DFT results

| Compound | Space group | Case | Method | Remark | Calculated bandgap energy [eV] |
|---|---|---|---|---|---|
| V₂FeCo₃ | C2 | - | MS-B86bl | doubtful | 0.0 |
| WO₂ | Fm3̄m | - | HSE06+D3(BJ) | - | 0.0 |
| Ti₆IrS₂ | P6̄2m | - | PBEsol+DMFT | - | 0.0 |
| Ba₂IrO₆ | Fm3̄m | (110) biaxial strain, ε = +1.5% | vdW-DF2 | - | 0.0 |
| Zr4P | Pm-3m | - | DFT-PBEsol | - | 0.0 |
| Mn2IrRh2PtAl2 | I-4 | - | HSEsol | - | 0.0 |
| Ru₂IrO₆ | P3̄m1 | - | HSEsol+SOC | - | 0.0 |
| In₂GaP₂As | Immm | - | DFT-PBEsol | - | 0.0 |